1. trigonal Ir$_2$Fe (P$\bar{3}$m1, No. 164), (11$\bar{2}$0) facet, 6.7 Å slab: MGGAC density of electronic states g(E) within roughly 0.2 eV on either side of the Fermi level 0.912 states/eV per atom, spin polarization near the Fermi level -11.66 %, highest spin moment of any atom 3.392 μB
2. tetragonal BiSnAg$_2$Au$_2$ (I4mm, No. 107): r²SCAN density of electronic states g(E) within roughly 0.2 eV on either side of the Fermi level 0.317 states/eV per atom
3. trigonal Cu$_2$Rh (P$\bar{3}$m1, No. 164), (0001) facet, 18.8 Å slab: BLYP density of electronic states g(E) within roughly 0.2 eV on either side of the Fermi level 0.872 states/eV per atom
4. tetragonal TaSiTe (P4/nmm, No. 129), two-dimensional (2D) nanosheet, 3 layers thick: HSE06+D3(BJ) density of electronic states g(E) within roughly 0.2 eV on either side of the Fermi level 0.330 states/eV per atom